Relaxed structures from a DFT study of these cases:
- C on O's site with added H near the interface of amorphous Al2O3 on β-Ga2O3(-201)
- C on O's site near the interface of amorphous Al2O3 on β-Ga2O3(-201)

They can include metastable forms and reference structures, such as a clean host or a free molecule. Learned potentials proposed many of the starting structures, and made any amorphous part.

A periodic cell (Al48CGa60HO161, charge +1), relaxed in r2SCAN:
271
Lattice="10.5862 0 0 0.3246 10.5813 0 0 0 25.3893" pbc="T T T"
Al 0.473 9.916 0.035
Ga 5.971 8.675 0.127
Ga 3.681 6.652 0.222
Ga 7.834 0.138 0.431
Ga 9.88 2.248 0.359
Ga 1.693 4.231 0.443
O 3.381 4.85 0.823
O 5.449 6.937 0.787
O 7.606 9.07 1.038
O 0.988 2.667 1.085
O 0.405 5.512 1.077
O 4.765 9.95 1.101
O 9.594 0.465 1.185
O 3.882 1.908 1.232
O 6.204 4.013 1.154
O 8.391 6.13 1.164
O 6.65 1.431 1.258
O 2.61 7.689 1.282
O 10.491 8.486 1.311
O 1.851 10.422 1.312
O 8.815 3.383 1.415
Ga 6.456 5.88 2.025
Ga 4.34 3.758 2.088
Ga 2.079 1.597 2.228
Ga 1.042 7.181 2.245
Ga 8.691 8.018 2.188
Ga 3.214 9.271 2.164
Ga 5.066 0.79 2.417
Ga 7.267 2.897 2.479
Ga 9.379 4.945 2.483
Ga 10.841 10.108 2.633
O 4.938 5.306 3.134
O 2.764 3.206 3.167
O 7.121 7.356 3.161
O 3.314 0.384 3.292
O 5.5 2.525 3.331
O 9.894 6.714 3.26
O 7.66 4.638 3.358
O 2.072 6.032 3.433
O 4.285 8.186 3.418
O 1.488 8.829 3.406
O 0.63 1.074 3.49
O 9.256 9.442 3.458
O 6.45 10.254 3.509
O 8.32 1.764 3.598
O 10.521 3.93 3.573
Ga 3.784 6.495 3.961
Ga 5.985 8.533 4.014
Ga 7.789 0.099 4.15
Ga 10.005 2.263 4.141
Ga 1.66 4.357 4.07
Ga 3.178 0.534 5.144
Ga 9.745 6.893 5.127
Ga 5.36 2.663 5.187
Ga 7.546 4.779 5.205
Ga 1.37 8.967 5.243
O 4.876 0.975 5.716
O 9.25 5.221 5.729
O 3.053 9.448 5.75
O 7.055 3.094 5.752
O 0.833 7.297 5.752
O 4.212 3.863 5.938
O 1.484 4.508 5.935
O 3.658 6.622 5.872
O 8.595 8.059 5.949
O 5.851 8.713 5.899
O 7.665 0.267 5.991
O 2.054 1.732 5.964
O 9.854 2.404 5.99
O 6.396 5.97 5.951
O 10.769 10.18 5.962
Ga 4.843 5.393 6.95
Ga 4.085 8.359 6.934
Ga 0.477 1.155 6.96
Ga 8.085 2.042 7.005
Ga 2.666 3.278 6.967
Ga 10.275 4.161 6.979
Ga 1.89 6.251 6.956
Ga 7.041 7.493 6.956
Ga 9.215 9.602 6.967
Ga 6.238 10.493 6.959
O 9.289 0.787 7.991
O 6.533 1.449 8.012
O 0.904 2.924 7.982
O 8.72 3.584 8.013
O 3.099 5.049 7.993
O 0.335 5.679 8.007
O 5.264 7.133 7.988
O 2.509 7.8 7.961
O 7.444 9.233 7.98
O 4.696 9.905 7.965
O 1.5 0.081 8.18
O 3.716 2.231 8.207
O 5.882 4.338 8.233
O 8.057 6.44 8.241
O 10.227 8.561 8.241
Ga 3.2 0.538 8.677
Ga 5.401 2.661 8.797
Ga 7.572 4.765 8.825
Ga 9.76 6.868 8.781
Ga 1.354 8.983 8.755
Ga 9.159 0.959 9.835
Ga 0.75 3.088 9.832
Ga 7.328 9.36 9.822
Ga 2.979 5.181 9.86
Ga 5.162 7.228 9.851
O 0.268 1.397 10.376
O 2.458 3.505 10.397
O 3.041 0.656 10.532
O 4.664 5.58 10.488
O 6.822 7.721 10.473
O 8.95 9.9 10.503
O 8.015 2.172 10.604
O 10.182 4.277 10.621
O 3.991 8.427 10.625
O 1.211 9.13 10.618
O 6.134 10.551 10.556
O 5.308 2.765 10.684
O 7.455 4.923 10.695
O 1.81 6.374 10.654
O 9.647 7.046 10.652
Ga 4.547 10.039 11.475
Ga 1.285 0.315 11.586
Ga 6.487 1.486 11.569
Ga 3.498 2.434 11.606
Ga 0.238 5.796 11.649
Ga 8.634 3.686 11.707
Ga 7.888 6.651 11.695
Ga 2.414 7.901 11.655
Ga 10.06 8.784 11.666
Ga 5.73 4.515 11.802
O 4.534 1.114 12.623
O 1.963 1.817 12.585
O 2.829 9.627 12.626
O 10.652 10.347 12.644
O 4.112 3.943 12.681
O 6.322 6.119 12.718
O 8.5 8.195 12.68
O 9.746 2.628 12.818
O 1.283 4.733 12.842
O 9.145 5.49 12.753
O 0.664 7.61 12.784
O 7.015 3.469 12.886
O 3.416 6.87 12.967
O 5.577 8.94 12.963
C 7.221 0.72 13.202
Ga 0.847 3.031 13.318
Ga 9.145 0.978 13.372
Ga 2.952 5.155 13.442
Ga 5.113 7.19 13.501
Ga 7.429 9.406 13.459
H 5.087 9.461 13.737
Al 4.64 1.181 14.369
Al 2.724 9.764 14.383
O 6.498 1.361 14.457
Al 9.214 5.541 14.551
Al 0.545 7.726 14.595
Al 7.085 3.281 14.742
O 4.466 10.084 14.796
O 8.774 3.917 15.069
O 0.234 6.055 15.104
O 1.37 0.329 15.16
O 9.235 1.152 15.241
O 0.944 2.986 15.162
O 5.73 4.448 15.215
O 2.14 8.297 15.165
O 2.955 5.091 15.258
O 8.022 6.643 15.306
O 5.339 7.335 15.344
O 7.288 9.383 15.342
O 3.683 2.291 15.356
O 9.962 8.822 15.455
Al 6.437 6.002 15.874
Al 1.984 1.763 15.999
Al 9.928 2.827 16.045
Al 7.205 0.654 16.141
Al 4.111 3.923 16.098
Al 5.59 8.988 16.244
Al 10.464 10.459 16.241
Al 1.424 5.229 16.425
Al 8.445 8.168 16.366
O 7.304 2.474 16.484
O 5.562 0.178 16.914
Al 2.311 8.39 16.976
O 10.582 4.222 17.134
O 0.14 1.508 17.158
O 3.951 9.089 17.235
O 1.512 6.842 17.345
O 8.7 10.49 17.304
O 2.655 4.19 17.402
O 6.877 5.295 17.407
O 6.773 8.113 17.401
O 1.044 9.58 17.448
O 2.643 1.104 17.562
O 5.045 3.545 17.69
O 9.308 7.161 17.688
Al 4.098 0.17 17.905
Al 6.874 3.425 17.953
Al 1.099 0.535 18.31
Al 8.226 5.889 18.352
Al 3.767 4.126 18.738
Al 0.325 7.383 18.712
O 8.495 4.138 18.787
Al 7.804 0.489 18.939
Al 10.262 4.058 18.855
O 6.676 1.905 19.057
Al 6.652 8.212 19.172
O 10.682 5.707 19.544
O 4.431 0.43 19.639
O 2.106 7.903 19.617
O 4.15 5.558 19.675
O 7.525 6.737 19.736
O 4.934 8.318 19.715
O 0.496 2.847 19.837
O 7.559 9.584 19.763
O 10.307 8.568 19.919
O 1.188 0.173 19.961
O 9.16 0.668 19.961
O 3.496 2.915 19.995
Al 3.603 7.173 20.14
Al 5.264 2.072 20.241
Al 1.957 3.042 20.831
Al 1.25 9.096 20.842
Al 4.445 9.709 20.793
Al 10.555 1.251 20.947
O 5.842 3.709 20.936
Al 9.089 9.56 20.926
Al 5.037 5.282 21.335
Al 0.33 5.778 21.303
Al 8.004 6.459 21.426
O 1.676 4.632 21.665
O 9.248 5.192 21.831
O 4.095 6.843 21.816
O 2.94 9.412 21.754
O 5.452 1.456 21.934
O 8.665 7.997 21.948
O 10.634 10.2 21.943
O 1.578 1.804 21.968
O 0.913 7.285 21.989
O 6.412 6.222 22.078
O 5.57 9.299 22.079
O 9.516 2.184 22.255
O 8.169 10.517 22.34
Al 5.625 3.109 22.749
O 4.296 4.368 22.737
Al 6.18 0.05 22.753
Al 5.491 7.627 22.838
Al 8.904 3.705 22.915
Al 9.276 0.625 23.245
Al 2.663 4.74 23.171
O 7.2 3.683 23.485
Al 3.108 9.395 23.555
Al 1.745 1.705 23.697
Al 0.987 7.348 23.726
Al 8.634 8.268 23.702
O 6.924 7.942 24.001
O 3.063 0.515 24.098
O 2.071 3.393 24.155
O 2.208 6.116 24.21
O 9.877 7.017 24.242
O 4.276 8.151 24.189
O 1.532 8.931 24.255
O 0.246 1.008 24.37
O 5.278 2.392 24.39
O 9.763 4.128 24.419
O 9.424 9.707 24.419
O 6.205 10.481 24.502
O 8.266 1.657 24.681
Al 4.494 0.954 25.148
Al 6.816 2.865 25.149
Al 9.589 5.641 25.307

A periodic cell (Al48CGa60HO161, charge +1), relaxed in r2SCAN:
271
Lattice="10.5862 0 0 0.3246 10.5813 0 0 0 25.3893" pbc="T T T"
Al 0.466 9.923 0.034
Ga 5.968 8.681 0.126
Ga 3.675 6.662 0.217
Ga 7.83 0.143 0.431
Ga 9.875 2.257 0.355
Ga 1.686 4.243 0.433
O 3.374 4.861 0.825
O 5.443 6.947 0.795
O 7.598 9.079 1.046
O 0.982 2.68 1.086
O 0.396 5.519 1.079
O 4.759 9.955 1.106
O 9.589 0.473 1.188
O 3.876 1.915 1.232
O 6.2 4.02 1.154
O 8.383 6.138 1.17
O 6.645 1.435 1.265
O 2.608 7.694 1.289
O 10.487 8.495 1.319
O 1.845 10.43 1.315
O 8.816 3.39 1.423
Ga 6.453 5.89 2.026
Ga 4.335 3.768 2.083
Ga 2.074 1.608 2.225
Ga 1.037 7.188 2.245
Ga 8.687 8.027 2.191
Ga 3.21 9.279 2.164
Ga 5.063 0.798 2.413
Ga 7.264 2.906 2.476
Ga 9.377 4.952 2.484
Ga 10.84 10.117 2.634
O 4.934 5.314 3.136
O 2.763 3.212 3.172
O 7.117 7.366 3.17
O 3.309 0.394 3.293
O 5.497 2.537 3.329
O 9.891 6.723 3.263
O 7.657 4.646 3.363
O 2.067 6.043 3.44
O 4.279 8.2 3.43
O 1.489 8.842 3.415
O 0.626 1.085 3.494
O 9.254 9.453 3.463
O 6.443 10.268 3.52
O 8.313 1.779 3.608
O 10.517 3.941 3.581
Ga 3.78 6.505 3.96
Ga 5.981 8.545 4.016
Ga 7.787 0.112 4.149
Ga 10.001 2.274 4.144
Ga 1.658 4.365 4.068
Ga 3.17 0.553 5.14
Ga 9.748 6.901 5.127
Ga 5.356 2.683 5.179
Ga 7.545 4.787 5.21
Ga 1.378 8.978 5.251
O 4.867 0.997 5.714
O 9.248 5.232 5.735
O 7.047 3.106 5.769
O 0.832 7.312 5.761
O 3.058 9.472 5.775
O 4.213 3.878 5.943
O 1.483 4.519 5.936
O 6.395 5.989 5.947
O 3.657 6.64 5.875
O 8.595 8.072 5.943
O 5.849 8.742 5.911
O 7.661 0.282 5.996
O 2.046 1.744 5.968
O 9.846 2.413 5.996
O 10.771 10.19 5.969
Ga 4.839 5.419 6.945
Ga 6.238 10.508 6.925
Ga 0.469 1.169 6.963
Ga 8.078 2.053 7.021
Ga 2.659 3.294 6.963
Ga 10.271 4.17 6.984
Ga 1.894 6.264 6.957
Ga 7.048 7.5 6.954
Ga 4.09 8.384 6.956
Ga 9.223 9.606 6.964
O 9.277 0.796 8.004
O 6.505 1.453 8.033
O 0.899 2.931 7.986
O 8.713 3.596 8.02
O 3.104 5.064 7.994
O 0.346 5.683 8.007
O 5.268 7.165 7.992
O 2.511 7.819 7.965
O 7.46 9.238 7.978
O 4.718 9.96 8.009
O 1.482 0.086 8.19
O 3.699 2.247 8.207
O 5.887 4.374 8.227
O 8.077 6.448 8.232
O 10.223 8.566 8.256
Ga 3.157 0.565 8.701
Ga 5.383 2.712 8.774
Ga 7.576 4.786 8.841
Ga 9.779 6.861 8.799
Ga 1.351 8.984 8.778
H 5.464 0.182 9.614
Ga 0.769 3.091 9.84
Ga 7.475 9.234 9.813
Ga 9.176 0.973 9.852
Ga 2.984 5.184 9.864
Ga 5.152 7.262 9.861
O 0.294 1.395 10.379
O 2.479 3.5 10.391
O 6.857 7.661 10.44
O 4.673 5.597 10.474
O 8.99 9.909 10.531
O 6.176 10.498 10.463
O 3.106 0.636 10.563
O 8.043 2.202 10.604
O 10.207 4.295 10.615
O 1.813 6.38 10.643
O 3.977 8.455 10.61
O 1.221 9.132 10.636
O 5.31 2.749 10.661
O 7.46 4.925 10.709
O 9.657 7.049 10.664
Ga 1.301 0.312 11.613
Ga 3.514 2.425 11.616
Ga 6.545 1.694 11.696
Ga 8.68 3.716 11.7
Ga 0.258 5.808 11.665
Ga 7.887 6.654 11.747
Ga 2.425 7.896 11.654
Ga 10.078 8.777 11.717
Ga 4.54 9.988 11.664
Ga 5.718 4.577 11.811
O 4.568 1.12 12.636
O 1.976 1.822 12.584
O 4.119 3.958 12.656
O 8.507 8.206 12.686
O 2.822 9.621 12.659
O 10.672 10.349 12.655
O 9.761 2.624 12.81
O 6.984 3.418 12.847
O 1.307 4.734 12.84
O 9.148 5.47 12.762
O 6.321 6.121 12.755
O 0.673 7.591 12.799
O 5.665 8.911 12.769
O 3.436 6.88 12.949
C 7.244 0.701 13.194
Ga 0.861 3.036 13.326
Ga 9.161 0.968 13.384
Ga 2.979 5.174 13.449
Ga 7.341 9.396 13.429
Ga 5.127 7.318 13.465
Al 4.654 1.091 14.398
Al 2.774 9.722 14.431
O 6.515 1.344 14.459
Al 9.213 5.522 14.568
Al 0.555 7.706 14.619
Al 7.077 3.245 14.759
O 4.458 10.059 14.879
O 8.769 3.888 15.052
O 0.237 6.029 15.108
O 1.367 0.29 15.162
O 9.245 1.137 15.243
O 0.95 2.96 15.165
O 5.731 4.416 15.2
O 2.151 8.258 15.189
O 3.694 2.264 15.34
O 2.959 5.072 15.26
O 8.02 6.63 15.296
O 5.336 7.333 15.315
O 7.29 9.385 15.324
O 9.968 8.805 15.456
Al 6.421 5.995 15.837
Al 2.003 1.728 15.981
Al 9.931 2.799 16.048
Al 7.21 0.625 16.141
Al 4.113 3.893 16.088
Al 5.556 9.003 16.179
Al 10.484 10.436 16.232
Al 1.424 5.206 16.431
Al 8.425 8.171 16.354
O 7.312 2.453 16.49
O 5.574 0.175 16.926
Al 2.319 8.362 17.003
O 10.571 4.202 17.131
O 0.139 1.484 17.161
O 3.951 9.063 17.266
O 8.703 10.469 17.303
O 2.649 4.168 17.399
O 6.862 5.288 17.377
O 1.502 6.816 17.355
O 6.759 8.115 17.376
O 1.045 9.553 17.456
O 2.647 1.085 17.556
O 5.04 3.533 17.686
O 9.294 7.157 17.679
Al 4.103 0.148 17.901
Al 6.868 3.417 17.947
Al 1.106 0.516 18.302
Al 8.198 5.891 18.331
Al 3.762 4.118 18.733
Al 0.302 7.379 18.701
O 8.476 4.144 18.78
Al 7.792 0.479 18.93
Al 10.242 4.059 18.853
O 6.671 1.902 19.06
Al 6.637 8.213 19.144
O 10.669 5.705 19.541
O 4.426 0.424 19.64
O 2.102 7.903 19.613
O 4.141 5.551 19.672
O 7.505 6.735 19.722
O 4.93 8.31 19.724
O 0.474 2.85 19.843
O 7.545 9.577 19.758
O 10.297 8.563 19.917
O 1.173 0.174 19.959
O 9.139 0.662 19.967
O 3.486 2.912 19.994
Al 3.596 7.169 20.137
Al 5.257 2.066 20.238
Al 1.944 3.041 20.824
Al 1.241 9.095 20.835
Al 4.437 9.704 20.79
Al 10.54 1.252 20.938
O 5.832 3.705 20.936
Al 9.076 9.557 20.917
Al 5.028 5.279 21.331
Al 0.319 5.778 21.297
Al 7.99 6.459 21.41
O 1.666 4.632 21.662
O 9.236 5.193 21.828
O 4.082 6.838 21.817
O 2.928 9.411 21.753
O 5.445 1.455 21.936
O 8.654 7.993 21.94
O 10.623 10.199 21.943
O 1.566 1.805 21.964
O 0.903 7.283 21.988
O 6.402 6.222 22.074
O 5.551 9.3 22.089
O 9.503 2.183 22.257
O 8.158 10.505 22.349
Al 5.616 3.109 22.744
O 4.289 4.369 22.738
Al 6.168 0.049 22.754
Al 5.481 7.624 22.835
Al 8.894 3.708 22.911
Al 9.269 0.623 23.239
Al 2.655 4.744 23.163
O 7.19 3.685 23.484
Al 3.1 9.395 23.551
Al 1.736 1.707 23.691
Al 0.976 7.35 23.723
Al 8.624 8.276 23.69
O 6.915 7.944 24.001
O 3.053 0.515 24.098
O 2.063 3.396 24.151
O 2.192 6.113 24.213
O 9.865 7.024 24.243
O 4.264 8.146 24.192
O 1.524 8.932 24.258
O 0.238 1.012 24.371
O 5.268 2.395 24.39
O 9.751 4.133 24.422
O 9.416 9.71 24.424
O 6.195 10.484 24.506
O 8.257 1.663 24.686
Al 4.483 0.958 25.145
Al 6.807 2.87 25.143
Al 9.578 5.649 25.306

A periodic cell (Al48CGa60HO161, net moment 1 μB), relaxed in r2SCAN:
271
Lattice="10.5862 0 0 0.3246 10.5813 0 0 0 25.3893" pbc="T T T"
Al 0.472 9.92 0.031
Ga 5.979 8.668 0.128
Ga 3.687 6.645 0.224
Ga 9.886 2.244 0.349
Ga 7.838 0.134 0.424
Ga 1.698 4.224 0.446
O 3.387 4.843 0.822
O 5.457 6.929 0.786
O 7.616 9.063 1.032
O 0.991 2.659 1.084
O 0.409 5.505 1.072
O 4.771 9.942 1.101
O 9.6 0.459 1.177
O 3.887 1.9 1.238
O 6.208 4.01 1.162
O 8.396 6.123 1.16
O 6.659 1.425 1.261
O 2.615 7.684 1.28
O 10.497 8.482 1.305
O 1.857 10.418 1.311
O 8.81 3.378 1.399
Ga 6.463 5.872 2.027
Ga 4.347 3.752 2.09
Ga 2.085 1.591 2.231
Ga 1.047 7.178 2.247
Ga 8.699 8.012 2.185
Ga 3.219 9.265 2.169
Ga 5.071 0.783 2.424
Ga 7.274 2.889 2.487
Ga 9.384 4.938 2.481
Ga 10.849 10.103 2.629
O 4.943 5.3 3.132
O 2.768 3.202 3.163
O 7.128 7.351 3.154
O 3.32 0.376 3.296
O 5.507 2.518 3.331
O 9.9 6.71 3.254
O 7.669 4.632 3.355
O 2.08 6.02 3.423
O 4.296 8.176 3.409
O 1.494 8.823 3.404
O 0.636 1.067 3.485
O 9.265 9.437 3.45
O 6.464 10.243 3.5
O 8.336 1.753 3.589
O 10.53 3.916 3.558
Ga 3.788 6.489 3.961
Ga 5.994 8.525 4.016
Ga 10.017 2.254 4.149
Ga 1.664 4.35 4.072
Ga 7.8 0.091 4.154
Ga 9.749 6.891 5.127
Ga 3.187 0.526 5.156
Ga 5.371 2.654 5.193
Ga 7.556 4.775 5.208
Ga 1.375 8.96 5.247
O 4.892 0.961 5.701
O 7.073 3.084 5.733
O 9.267 5.211 5.707
O 0.846 7.282 5.731
O 3.064 9.432 5.734
O 4.218 3.848 5.939
O 1.49 4.493 5.932
O 6.403 5.969 5.938
O 3.662 6.609 5.863
O 8.601 8.064 5.938
O 5.86 8.709 5.891
O 7.683 0.263 5.988
O 2.056 1.724 5.959
O 9.871 2.393 5.99
O 10.785 10.174 5.97
Ga 4.849 5.39 6.946
Ga 4.09 8.355 6.934
Ga 0.497 1.141 6.986
Ga 8.103 2.036 7.003
Ga 2.673 3.258 6.978
Ga 10.287 4.156 6.978
Ga 1.892 6.242 6.954
Ga 7.049 7.495 6.959
Ga 9.226 9.597 6.983
Ga 6.248 10.487 6.963
O 2.513 7.791 7.948
O 4.699 9.898 7.949
O 9.31 0.784 7.994
O 6.538 1.454 7.983
O 0.911 2.913 7.99
O 8.725 3.593 7.981
O 3.099 5.033 7.982
O 0.341 5.675 7.998
O 5.269 7.131 7.972
O 7.455 9.236 7.979
O 1.535 0.069 8.204
O 3.718 2.195 8.205
O 5.891 4.329 8.208
O 8.081 6.43 8.206
O 10.255 8.54 8.223
Ga 3.235 0.506 8.759
Ga 5.401 2.653 8.777
Ga 7.579 4.766 8.808
Ga 9.769 6.862 8.798
Ga 1.371 8.971 8.776
Ga 9.172 0.952 9.849
Ga 0.764 3.069 9.85
Ga 2.96 5.176 9.848
Ga 5.153 7.273 9.84
Ga 7.315 9.384 9.839
O 0.281 1.384 10.403
O 2.471 3.493 10.395
O 4.653 5.603 10.429
O 6.841 7.708 10.418
O 5.752 0.004 10.473
O 8.019 2.23 10.493
O 8.984 9.869 10.453
O 3.069 0.65 10.608
O 5.286 2.783 10.648
O 10.196 4.281 10.607
O 1.805 6.363 10.647
O 3.966 8.455 10.585
O 1.221 9.111 10.63
O 7.46 4.943 10.665
O 9.65 7.029 10.659
Ga 6.483 1.515 11.51
Ga 1.328 0.3 11.622
Ga 3.496 2.428 11.638
Ga 8.651 3.682 11.645
Ga 2.429 7.896 11.648
Ga 4.615 9.992 11.605
Ga 5.685 4.562 11.7
Ga 0.234 5.796 11.672
Ga 7.87 6.66 11.711
Ga 10.048 8.777 11.697
O 1.958 1.833 12.637
O 4.596 1.176 12.678
O 6.929 3.436 12.739
O 4.115 3.968 12.666
O 6.303 6.095 12.711
O 8.505 8.165 12.694
O 2.855 9.616 12.659
O 10.725 10.31 12.659
O 9.713 2.639 12.83
O 1.277 4.712 12.841
O 9.115 5.447 12.775
O 0.674 7.555 12.783
O 5.623 8.907 12.827
C 7.404 0.57 12.865
O 3.435 6.866 12.941
Ga 9.177 0.94 13.324
Ga 0.809 3.033 13.382
Ga 2.945 5.172 13.424
Ga 7.326 9.399 13.39
Ga 5.133 7.281 13.472
Al 4.526 1.214 14.417
Al 2.782 9.724 14.421
Al 6.897 3.556 14.479
Al 9.145 5.526 14.587
Al 0.573 7.651 14.589
O 4.434 10.172 14.946
O 6.167 1.892 15.124
O 8.543 3.908 15.089
O 0.189 5.991 15.121
O 1.313 0.25 15.161
O 9.122 0.991 15.229
O 0.735 2.925 15.217
O 5.651 4.598 15.238
O 2.849 5.078 15.241
O 2.175 8.236 15.163
O 8.019 6.684 15.35
O 5.32 7.402 15.324
O 7.28 9.471 15.3
O 3.511 2.342 15.351
O 10.014 8.755 15.418
Al 1.845 1.732 16.027
H 5.832 2.147 16.017
Al 6.431 6.145 16
Al 7.439 0.568 16.129
Al 4.022 3.959 16.074
Al 9.649 2.726 16.196
Al 5.577 9.068 16.162
Al 10.574 10.351 16.158
Al 1.351 5.177 16.435
Al 8.492 8.268 16.428
O 7.951 2.239 17.039
Al 2.365 8.313 16.966
O 5.672 0.158 17.054
O 0.143 1.389 17.139
O 10.496 4.175 17.186
O 1.521 6.788 17.348
O 6.745 8.033 17.345
O 3.975 9.06 17.264
O 8.764 10.163 17.286
O 2.682 4.2 17.42
O 6.932 5.232 17.433
O 1.08 9.47 17.458
O 2.633 1.054 17.555
O 5.113 3.444 17.614
O 9.33 7.169 17.716
Al 4.114 0.145 17.921
Al 7.009 3.388 18.116
Al 1.107 0.434 18.302
Al 8.241 5.915 18.38
Al 3.847 4.076 18.708
Al 0.35 7.401 18.701
Al 7.804 0.502 18.85
Al 10.251 4.079 18.919
O 8.495 4.217 18.986
Al 6.64 8.231 19.125
O 6.647 1.892 19.18
O 4.21 5.527 19.646
O 10.723 5.721 19.561
O 2.12 7.877 19.631
O 4.392 0.415 19.672
O 7.507 6.775 19.736
O 4.936 8.306 19.714
O 7.553 9.598 19.72
O 9.16 0.666 19.905
O 0.496 2.845 19.855
O 10.318 8.563 19.93
O 1.188 0.15 19.967
O 3.511 2.91 19.99
Al 3.625 7.137 20.11
Al 5.234 2.035 20.293
Al 1.967 3.044 20.824
Al 4.426 9.68 20.798
Al 10.548 1.25 20.916
Al 1.249 9.078 20.86
Al 9.075 9.577 20.884
O 5.837 3.691 20.97
Al 5.051 5.269 21.34
Al 0.346 5.795 21.312
Al 8.006 6.473 21.413
O 1.688 4.636 21.669
O 9.259 5.213 21.842
O 4.102 6.826 21.796
O 2.93 9.401 21.774
O 8.661 8.011 21.939
O 10.618 10.216 21.93
O 5.411 1.448 21.986
O 1.593 1.803 21.962
O 0.919 7.301 22.006
O 6.423 6.213 22.084
O 5.562 9.287 22.083
O 9.514 2.189 22.24
O 8.158 10.531 22.32
Al 6.174 0.039 22.753
Al 5.626 3.109 22.774
O 4.305 4.377 22.762
Al 5.494 7.616 22.832
Al 8.907 3.712 22.904
Al 9.273 0.627 23.224
Al 2.667 4.737 23.176
O 7.209 3.685 23.497
Al 3.114 9.39 23.566
Al 1.752 1.7 23.688
Al 0.99 7.349 23.741
Al 8.637 8.267 23.691
O 6.927 7.939 23.998
O 3.069 0.511 24.106
O 2.075 3.388 24.157
O 2.207 6.112 24.215
O 9.877 7.017 24.244
O 4.277 8.135 24.186
O 1.535 8.932 24.264
O 0.249 1.008 24.361
O 5.287 2.397 24.416
O 9.772 4.124 24.412
O 9.424 9.708 24.406
O 6.21 10.475 24.505
O 8.271 1.651 24.675
Al 4.502 0.951 25.154
Al 6.834 2.865 25.161
Al 9.593 5.635 25.303
